Sc diffusion along the (11-21)[1-100] symmetric tilt grain boundary in hcp Ru | DFT-r2SCAN (remark: this method missed its lab check) | activation energy including any defect formation (along [1-100]): 3.24 eV | activation energy including any defect formation (along [11-2-6]): 3.24 eV | activation energy in the easiest direction minus the bulk's: -1.57 eV | activation energy in the easiest direction minus the bulk's, plus the segregation energy: -2.16 eV
N migration in bulk fcc Cu | DFT-r2SCAN (remark: this method missed its lab check) | activation energy including any defect formation: 1.08 eV